Simulation summary

When ordered Al0.5In0.5 [P4/mmm] is calculated with GGA-PBE, the mean density of states in a window of roughly ±0.4 eV centred on EF is 0.437 states/eV per atom.

We ran MACE-MPA-0 (machine-learned potential) on HfNb3S4O4 [Cmmm] (remark: without LO-TO splitting) and found that its highest optical phonon frequency at Γ is 502 1/cm.

We ran PET-OMat-S (machine-learned potential) on Li2H2SbCl [Pm] (at 7.5 GPa) and found that its cell volume per atom is 12.9 A^3/atom.

We ran GGA-PBEsol on manganese(II) chromite [F-43m] (+1% biaxial strain in the (001) plane) and found that its largest atomic spin magnetic moment is 3.813 μB, its strain energy Es is 1.443 meV atom⁻¹ and its average in-plane stress (tensile positive) is 2.200 GPa.

When antifluorite dipotassium selenide [Fm-3m] is calculated with LDA (VWN), the computed smallest valence-to-conduction band gap at the same k-point is 2.032 eV.

When GeSiN2O [Cm] (-0.5% biaxial strain in the (001) plane) is calculated with PET-OMat-S (machine-learned potential) (remark: without LO-TO splitting), the highest optical phonon frequency at Γ is 969 1/cm.

When niobium(IV) selenide [R-3m] is calculated with PBE+D3(BJ), the density ρ is 6.517 g/cm^3, the average distance from each atom to its closest neighbor is 2.597 Å, the lattice constant a is 3.415 Å, the length of lattice vector c is 18.98 Å and the mean Nb-site bond distance (CN = 6) is 2.597 Å. In experiments on NbSe2 (P63/mmc), the density is 6480 kg/m³.

We ran GGA-PBE on Ca2AuAs [Fm-3m] (+3% biaxial strain in the (110) plane, other dimensions held) and found that its lowest optical-branch frequency at the BZ center (negative for an imaginary mode) is 46.64 1/cm.

We ran r²SCAN on KNaSe [P4/nmm] (remark: without LO-TO splitting) and found that its highest optical phonon frequency at Γ is 195 1/cm.

We ran MACE-MPA-0 (machine-learned potential) on HgCdC2O6 [R-3] and found that its cell volume per atom is 12.5 A^3/atom.

When Al4NPAs2 [Cm] (-3% biaxial strain in the (001) plane) is calculated with GGA-PBEsol (remark: doubtful: the gap is so narrow that the bands may be crossed or inverted), the computed smallest valence-to-conduction band gap at the same k-point is 0.087 eV.

When chalcopyrite CuBS2 is calculated with GLLB-SC, the directionally averaged hole effective mass (harmonic mean) is 0.577 m_0.